Simulation summary

## PuIn3 (space group P4/mmm)
PBEsol+SOC results
remark: not the ground state
density of states within about 0.4 eV of the Fermi energy: 1.604 states/eV per atom
largest single-site spin moment (m_max): 4.791 μB
largest single-atom μ_orb (magnitude): 2.727 μB